Calculations on Ag8Ga2Al3 (space group C2/m, no. 12) with r2SCAN yield an Ag 4d partial density of states at the Fermi level per eV per Ag atom of 0.044, a Ga 4s partial density of states at the Fermi level per eV per Ga atom of 0.067, a Ga 4p partial density of states at the Fermi level per eV per Ga atom of 0.37 and an Al 3p partial density of states at the Fermi level per eV per Al atom of 0.29.

With r2SCAN, we obtain for La2Rh4PtB4 (space group Fmmm, no. 69) an imaginary part of the interband dielectric function at 0.5 eV of 38, an imaginary part of the interband dielectric function at 0.75 eV of 25, an imaginary part of the interband dielectric function at 1 eV of 24, an imaginary part of the interband dielectric function at 1.25 eV of 27, an imaginary part of the interband dielectric function at 1.5 eV of 22 and an imaginary part of the interband dielectric function at 2 eV of 17.